transition-state theory on rev-vdW-DF2//r²SCAN+rVV10 predicts that the reaction N-H* + Hf(OtBu)4 → N-Hf(OtBu)3* + tBuOH (Hf(OtBu)4 = tetrakis(tert-butoxo)hafnium) at a full inhibitor layer of butanal (bound by butanal → C4H8O*; 0.9 per nm²) on amorphous Si3N4 with 4.3 NH2 and 4.3 NH per nm² (1.16 nm² cell, gas at 10 Pa) (remark: not checked against measurements; an unconfirmed saddle; its edge-sharing tetrahedra may be unusually reactive; one patch of a glass that a learned potential made; the slab has a lower form; with estimated vibrations) has a log k<sub>b</sub> (base 10, backward reaction, s⁻¹) at 250 °C of 7.9 and a log10 of the reaction probability per impingement at T = 250 °C of -6.9.

transition-state theory on r²SCAN+rVV10 predicts that the reaction Hf(NMe2)4 → C8H23HfN4* + H* (by C-H scission; Hf(NMe2)4 = tetrakis(dimethylamido)hafnium) at a full inhibitor layer of chlorotrimethylsilane (bound by SiMe3Cl → SiC3H8Cl* + ½ H2; 1.9 per nm²) on bare Ru(0001) surface (1.57 nm² cell, gas at 10 Pa) (remark: not checked against measurements; an unconfirmed saddle; other bonds change too; the inhibitors move aside, over an unknown barrier; with estimated vibrations) has a log k<sub>b</sub> (base 10, backward reaction, s⁻¹) at 250 °C of 6.9 and a log10 of the reaction probability per impingement at T = 250 °C of 0.0.

transition-state theory on r²SCAN+rVV10 gives the reaction HfCl4 → HfCl3* + Cl* at a full inhibitor layer of HCOOH (bound by HCOOH + OH* → CHO2* + H2O; 6.7 per nm²), less one molecule per cell, on amorphous HfO2 with 6.7 OH per nm² (1.19 nm² cell, gas at 10 Pa) (remark: not checked against measurements; from a constrained structure, not a true saddle; one patch of a glass that a learned potential made; other bonds change too; with estimated vibrations) a log k<sub>b</sub> (base 10, backward reaction, s⁻¹) at 250 °C of 0.0.

transition-state theory on r²SCAN+rVV10 gives the reaction HfCp(OMe)3 → C8H13HfO3* + H* (by C-H scission; HfCp(OMe)3 = (cyclopentadienyl)trimethoxohafnium) at a full inhibitor layer of acetic acid (bound by AcOH → C2H3O2* + ½ H2; 7.4 per nm²), less one molecule per cell, on bare W(110) surface (1.48 nm² cell, gas at 10 Pa) (remark: not checked against measurements; other bonds change too; with estimated vibrations) a log k<sub>b</sub> (base 10, backward reaction, s⁻¹) at 250 °C of -3.5.

transition-state theory on HSE06-D3(BJ)//r²SCAN+rVV10 predicts that the reaction O-H* + Ru(PhEt)(Et-chd) → O-Ru(PhEt)(Et-chd·H)* (Ru(PhEt)(Et-chd) = (1-ethyl-1,4-cyclohexadiene)(ethylbenzene)ruthenium) at a full inhibitor layer of acetic acid (bound by AcOH + OH* → C2H3O2* + H2O; 0.7 per nm²) on methylated amorphous SiO2 (a model of SiOCH), with 2.8 Si-CH3 and 1.4 OH per nm² (1.45 nm² cell, gas at 10 Pa) (remark: not checked against measurements; one patch of a glass that a learned potential made; the slab may have a lower form; with estimated vibrations) has a log k<sub>b</sub> (base 10, backward reaction, s⁻¹) at 250 °C of 5.5.

transition-state theory on optB88-vdW//r²SCAN+rVV10 predicts that the reaction Mo(NMe2)3* + H2 → MoH(NMe2)2* + HNMe2 on amorphous Al2O3 with 7.2 OH per nm², carrying the product of O-H* + Mo(NMe2)4 → O-Mo(NMe2)3* + HNMe2 (1.11 nm² cell, gas at 10 Pa) (remark: not checked against measurements; a spin crossing wasn't calculated; a structure isn't fully relaxed; one patch of a glass that a learned potential made; the path was followed in a higher electronic state; the precursor's own reaction is doubtful; the slab has a lower form) has a log k<sub>b</sub> (base 10, backward reaction, s⁻¹) at 250 °C of 5.1 and a log10 of the reaction probability per impingement at T = 250 °C of -9.3.

transition-state theory on rev-vdW-DF2//r²SCAN+rVV10 gives the reaction Mo(MeCp)(CO)2(NO) → O* + C8H7MoNO2* (Mo(MeCp)(CO)2(NO) = dicarbonyl(methylcyclopentadienyl)(nitrosyl)molybdenum) on bare Mo(110) surface (1.12 nm² cell, gas at 10 Pa) (remark: this method missed its lab check on sticking probabilities) a log k<sub>b</sub> (base 10, backward reaction, s⁻¹) at 250 °C of -22.1 and a log10 of the reaction probability per impingement at T = 250 °C of 0.0.

transition-state theory on optB88-vdW//r²SCAN+rVV10 predicts that the reaction Ru(C6H6)(chd) → Ru(chd)* + C6H6* (and then C6H6 leaves to the gas; Ru(C6H6)(chd) = (benzene)(1,3-cyclohexadiene)ruthenium) on clean TiN (100) facet (1.16 nm² cell, gas at 10 Pa) (remark: r2SCAN+rVV10 missed its lab check on sticking probabilities; a higher saddle may lie on the way) has a log k<sub>b</sub> (base 10, backward reaction, s⁻¹) at 250 °C of 3.1 and a log10 of the reaction probability per impingement at T = 250 °C of 0.0.

transition-state theory on r²SCAN+rVV10 gives the reaction C4H10N* + H2 → BuNH2 + H* at a full inhibitor layer of butylamine (bound by BuNH2 → C4H10N* + ½ H2; 6.1 per nm²) on bare Cu(111) surface (1.48 nm² cell, gas at 10 Pa) (remark: this method missed its lab check on layers' densities and losses; a higher saddle may lie on the way; an unconfirmed saddle; the saddle may be that of another motion; with estimated vibrations) a log k<sub>b</sub> (base 10, backward reaction, s⁻¹) at 250 °C of 1.0 and a log10 of the reaction probability per impingement at T = 250 °C of -9.3.